DFT results

Compound	Space group	Case	Method	Result
Tl4VF7	C2/m, monoclinic	-	r²SCAN+U	bulk-to-shear modulus ratio 2.71; speed of longitudinal sound waves 2.41 km/s; transverse speed of sound 1.20 km/s; Debye-averaged speed of sound 1.34 km/s; Debye characteristic temperature 149 K; minimum lattice contribution to the thermal conductivity 0.37 W/m-K
KTlAg2Cl6	R3, rhombohedral	-	r²SCAN+rVV10	avg. Bader charge (K) 0.86 e; avg. Bader charge (Tl) 1.38 e; avg. Bader charge (Ag) 0.63 e; avg. Bader charge (Cl) -0.58 e
HfNb2Ir	F-43m, cubic	193Ir Mössbauer parameters	r2SCAN meta-GGA	δ_IS (Ir, rel. to Ir metal) 1.32 mm/s; nuclear quadrupole splitting of Ir 0.00 mm/s
C6H8ClN3O5	P-1	-	r²SCAN+rVV10	electron mass 13° off the [110] direction 5.4 mₑ; electron mass 19° off the [1−10] direction 7.1 mₑ
FeIrAs6	C2/m, monoclinic	-	r2SCAN meta-GGA	Fe 3d electron count per atom (filled states) 6.9; centroid of the occupied Fe 3d PDOS (E_F = 0) -1.95 eV; Ir 5d electron count per atom (filled states) 7.9; centroid of the occupied Ir 5d PDOS (E_F = 0) -3.23 eV; As 4s electron count per atom (filled states) 1.7; centroid of the occupied As 4s PDOS (E_F = 0) -11.10 eV
ordered Mg0.5Zn0.5Te	P-4m2, tetragonal	-	r²SCAN+rVV10	hole effective mass in the ab plane 0.67 mₑ; effective hole mass along the crystallographic c axis 0.76 mₑ
NiC2N4H2 (nickel hydrogencyanamide)	Pnnm, orthorhombic	-	r2SCAN meta-GGA	shear modulus G 17.9 GPa; tensile modulus 46.0 GPa; ν 0.29; density ρ 2.58 g/cm^3; bulk modulus under hydrostatic loading 35.6 GPa; universal anisotropy 7.3
V6MoMn5	Immm, orthorhombic	-	r2SCAN meta-GGA	ω_p 4.12 eV; Fermi velocity v_F (rms) 4.33 ×10⁵ m/s; bulk resistivity × electron mean free path 13.3 ×10⁻¹⁶ Ω m²; smallest intraband plasma frequency 3.96 eV; largest principal plasma frequency 4.39 eV; ρλ product along the best axis 11.8 ×10⁻¹⁶ Ω m²
Rb3AgMo2O8	P-3m1, trigonal	-	r2SCAN meta-GGA	hole effective mass in the ab plane 16 mₑ
NaCeMoO4	Imma	-	r²SCAN+U	net magnetic moment μ 0.0 μ_B/atom
PdPt6Cu	P4/mmm, tetragonal	-	r2SCAN meta-GGA	ε_2^inter(0.5 eV) 199; ε_2^inter(0.75 eV) 98; ε_2^inter(1 eV) 53; ε_2^inter(1.25 eV) 38; ε_2^inter(1.5 eV) 30; ε_2^inter(2 eV) 21
CsCo2P2	I4/mmm, tetragonal	-	r2SCAN meta-GGA	average interband ε₂ between 800 and 2500 nm 7.5
Cs2CaMnCl6	Fm-3m, cubic	-	r²SCAN+U+rVV10 shifted to the HSE06 gap	photon energy at which the direct absorption coefficient reaches 10 μm⁻¹ 6.74 eV; α_dir(589 nm) 0.00 per μm; limiting efficiency of a 0.5-micrometre-thick solar cell based on the direct absorption spectrum 0.0 %
Li2AgZnF6	P1	-	r2SCAN meta-GGA	convex hull distance ΔE_hull 40 meV atom⁻¹; cohesive energy 3.68 eV per atom; density ρ 4.43 g/cm^3
Ba3NiGe2O8	P-3m1, trigonal	-	r²SCAN+U	hole effective mass in the ab plane 4.7 mₑ; effective hole mass along the crystallographic c axis 6.7 mₑ
CsYbCl3	Pm-3m, cubic	-	r²SCAN+rVV10	average electron effective mass 0.38 mₑ
SrPt5Si3	Cmcm, orthorhombic	-	r2SCAN meta-GGA	closest Pt–Si contact distance 2.28 Å; closest Sr–Si contact distance 3.37 Å
BeMoN2	P6_3mc, hexagonal	-	r2SCAN meta-GGA	cell volume per atom 9 Å3/atom
Li3MnTi2Se6	P-1, triclinic	-	r²SCAN shifted to the HSE06 gap	calculated offset of the absorption onset above the band gap 0.21 eV; photon energy at which the direct absorption coefficient reaches 10 μm⁻¹ 1.63 eV; α_dir(589 nm) 25 per μm; limiting efficiency of a 0.5-micrometre-thick solar cell based on the direct absorption spectrum 27.7 %
Ti6Co5Pd	Immm, orthorhombic	-	r2SCAN meta-GGA	electric field gradient V_zz at Pd 0.86 ×10²¹ V/m²; EFG asymmetry parameter η at the Pd site 0.21; size of the Pd NMR quadrupolar coupling C_Q 13.7 MHz; highest ν_NQR(Pd) 4.09 MHz
Na2ZnInF8	P2/m, monoclinic	-	r2SCAN meta-GGA	formation energy per atom -2.6 eV per atom
WRu3	Pmmn, orthorhombic	-	HSE06 hybrid DFT	calculated E_g 0.0 eV
Sr2CaSi6	P6/mmm, hexagonal	-	r2SCAN meta-GGA	cell volume per atom 22 Å3/atom
ScCu4P2	R-3m	-	r2SCAN meta-GGA	lightness (L*) 75; CIELAB a* 5; CIE b* 2; chroma C* 5